Compound, Symmetry, Case, Functional, Result
Pd3Au7, P3, "(0001) surface, slab: large", r²SCAN, adsorption energy of O by r2SCAN 2.46 eV; adsorption energy of OOH by r2SCAN 4.29 eV; adsorption energy of O less that of OOH by r2SCAN -1.83 eV
FeB(010) surface, "Cmcm, No. 63", -, r²SCAN, adsorption energy of O by r2SCAN -0.32 eV
Ni2Au3Zn2Ga, P4/mmm, "(001) surface, slab: large", r²SCAN, adsorption energy of O by r2SCAN 2.03 eV
Co2Zn(001) surface, "P43212, No. 96", -, r²SCAN, adsorption energy of O by r2SCAN -0.30 eV